First-principles data

1. rhombohedral Ba2 O6 Sb1 Y1 [R-3]: r2SCAN elastic stiffness c33 244.5 GPa, elastic stiffness c44 94.12 GPa, Poisson's ratio from the Hill-averaged bulk and shear moduli 0.254, speed of sound (longitudinal, polycrystalline) 6.338 km s⁻¹, transverse acoustic velocity v_T in polycrystalline form 3.642 km s⁻¹, θ_D from elastic constants 488.4 K
2. monoclinic Ge2 Pb1 Si1 [C2/m]: HSE06 mean atomic volume 26.0 Å³/atom
3. tetragonal Al3 Co2 Ir1 [P4/mmm]: HSE06 N(E) within ~0.4 eV of E_F 0.276 states/eV per atom, degree of spin polarisation around E_F 2.05 %, largest atomic spin magnetic moment 0.964 Bohr magnetons
4. trigonal S2 Si1 [P3221]: N12-SX calculated E_gap 3.65 eV
5. orthorhombic B1 Ga3 P3 Sb1 [Amm2], fixed Al3BP3Sb cell: PBEsol calculated direct gap E_g,dir 0.731 eV
6. trigonal Ir1 Mg6 Rh2 [P-3m1]: AM05 mean atomic volume 16.4 Å³/atom
7. CaAl2SnO6 [R3]: r2SCAN+D3(BJ) (remark: doubtful) directionally averaged hole effective mass (harmonic mean) 2.576 m₀
8. trigonal Al3 As3 Ga1 Sb1 [P3m1]: B3PW91 calculated E_gap 1.28 eV